DFT results

When Ba3TiS5 (I4/mcm, no. 140) is calculated with HSE06 hybrid DFT, the calculated VBM–CBM gap is 2.25 eV.

When Sr6Y2Al4O15 (C2, no. 5) is calculated with TASK, the calculated VBM–CBM gap is 6.53 eV.

We ran an optimally tuned hybrid with spin-orbit coupling on AuAsS (Pca21, no. 29) and found that its calculated VBM–CBM gap is 0.79 eV.

We ran r²SCAN+rVV10 on Na2Sr3P4 (P21/c, no. 14) and found that its calculated VBM–CBM gap is 1.23 eV.